Simulation summary

| formula | space group | case | experiment | functional | remark | result |
|---|---|---|---|---|---|---|
| Ni5As | C2/m | (110) surface, 8.1 Å film | - | DFT-r2SCAN | - | density of states within about 0.2 eV of the Fermi level 1.440 states/eV per atom |
| Cu₂HgGeSe₂Te₂ | #42 | (110) face, slab thickness = 6.0 Å | - | DFT-PBEsol | - | ionization energy 5.09 eV |
| Sc₃SiSe | - | (100)-cut slab, thickness ≈ 15 Å, indices referred to the ordered cell, Y substituted for the outermost Sc | - | DFT-r2SCAN | - | density of states within about 0.2 eV of the Fermi level 1.009 states/eV per atom |
| V2MoPd | - | (110) film, about 11 Å thick, with Pt for the outermost Pd | - | HISS | - | density of states within about 0.2 eV of the Fermi level 0.562 states/eV per atom |
| Y₄Au₅In | #123 | neutral Y-on-Au antisite defect (Y_Au) (next to 6 Au and 8 Y), periodic cell with 40 atoms | - | DFT-r2SCAN | - | mean outward shift of the defect site's first shell of neighbours 0.043 Å; largest shift of a host atom 0.392 Å |
| PtTa₂Se₆ | - | Ta-site Mo (Mo_Ta) in a sheet, 1 of 6 replaced | - | r2SCAN-L | - | density of states within about 0.4 eV of the Fermi level 0.215 states/eV per atom |
| Lu2AlNbO7 | Cm | neutral Nb interstitial, 33-atom cell, from the pure elements | - | MACE-MPA-0 (machine-learned potential) | - | defect formation energy 3.20 eV |
| Au5Ag2Cu | I4/mmm | (100) surface, 4.0 Å film | - | DFT-PBEsol | - | surface energy 1.27 J/m2 |
| MgAg₂GeS₄ | #82 | (100) face, slab thickness = 5.6 Å | - | r2SCAN+rVV10 | - | surface energy 0.56 J/m2 |
| MgCd₂Sn₂Se₅ | #160 | (112̄0) face, slab thickness = 4.1 Å | - | DFT-r2SCAN | - | ionization energy 5.76 eV |
| ordered Cd₀.₂Zn₀.₈O | #82 | (100) face, slab thickness = 3.7 Å | - | optPBE-vdW | doubtful: it includes the strain energy of another functional's geometry | surface energy 1.82 J/m2 |
| Sr₂Zn₃Ga₅ | #115 | neutral Zn vacancy (V_Zn) (4-fold site), periodic cell with 30 atoms | - | DFT-r2SCAN | - | density of states within about 0.4 eV of the Fermi level 0.325 states/eV per atom |
| CsBa2Nb3O10 | P4/mmm | neutral O vacancy (site 4 of 4), 32-atom cell | - | DFT-r2SCAN | doubtful: the moment doesn't fit the electron count, so bands are partly filled on this k-mesh | net spin moment of the cell 1.178 μB; largest spin moment on one atom 0.339 μB |
| AgCuAl₂Se₄ | #121 | (100) face, slab thickness = 8.4 Å | - | r2SCAN+D3(BJ) | - | ionization energy 5.69 eV |
| CuHg2GaTe2S2 | C2 | - | - | r2SCANh | - | computed band gap 0.70 eV |
| CdTe | Pmmn | (100) surface, 11.5 Å film | bulk CdTe (F-43m): band gap = 1.4 eV (298 K, direct) | DFT-r2SCAN | - | computed band gap 1.77 eV |
| In4GaAl2As7 | R3m | neutral Al vacancy (site 2 of 2), 42-atom cell, from the pure elements | - | DFT-PBEsol | doubtful | defect formation energy 3.03 eV |
| BaCuN | #131 | Ba-site Cs (Cs_Ba), 1 of 8 replaced | - | DFT-PBEsol | - | density of states within about 0.4 eV of the Fermi level 0.372 states/eV per atom |
| Sc₅SiS₄ | #87 | (110) face, slab thickness = 17.5 Å | - | DFT-HSE06 | - | computed band gap 0.00 eV |
| AlGeP | #156 | - | - | PBEsol+SOC | - | mean electron mass 0.34 m_e |
| Ba3MgGe2 | Ibam | - | - | MACE-MPA-0 (machine-learned potential) | - | volume 36.4 Å³/atom |
| Co₃Pt | #139 | (100) face, slab thickness = 5.4 Å | - | MACE-MPA-0 (machine-learned potential) | - | surface energy 2.31 J/m2 |
| BaMnAl₃ | #221 | Ba-site Ca (Ca_Ba), 1 of 8 replaced | - | mBEEF | - | density of states within about 0.4 eV of the Fermi level 0.355 states/eV per atom |
| ordered Hg₀.₅Zn₀.₅Se₀.₇₅Te₀.₂₅ | #115 | Zn-site Fe (Fe_Zn), 1 of 8 replaced | - | DFT-r2SCAN | - | net spin moment of the cell 4.074 μB; largest spin moment on one atom 3.498 μB |
| CaYPt₄In₂ | #187 | neutral Ca self-interstitial (Caᵢ), 32-atom supercell, referenced to the pure elements | - | DFT-PBEsol | - | defect formation energy 0.45 eV |
| Cu₂ZnSiO₄ | #12 | (010) face, slab thickness = 4.2 Å | - | DFT-PBEsol | - | computed band gap 0.31 eV |
| BaIrNiAs₂ | #119 | neutral Ni vacancy (V_Ni), periodic cell with 25 atoms | - | OFR2 | - | density of states within about 0.4 eV of the Fermi level 0.789 states/eV per atom |
| ordered In₀.₆Al₀.₃Ga₀.₁P | #6 | - | - | DFT-PBEsol | - | hole mass (harmonic mean over directions) 0.213 m_e; energy of mixing from In3Al2P5 and In3Ga2P5 in the R3m structure 0.312 meV/atom |
| ScSnTe | P4/nmm | (100) surface, 10.1 Å film | - | DFT-HSE06 | - | work function 4.47 eV |
| FePdPt₃ | #8 | - | - | DFT-r2SCAN | - | net moment 0.95 μB/atom |
| NbV5W4 | P4/mmm | (110) surface, 4.3 Å film | - | DFT-HSE06 | - | density of states within about 0.2 eV of the Fermi level 1.025 states/eV per atom |
| BaPt₄Si₄ | #87 | Ba-site La (La_Ba), 1 of 4 replaced | - | DFT-PBEsol | - | substitution energy 0.07 eV |